Simulation summary

C₁₀H₈Br₂F₂N₂Pd (P1̄) (at 0.5 GPa) was studied in LDA, where its calculated VBM–CBM gap equals 1.97 eV.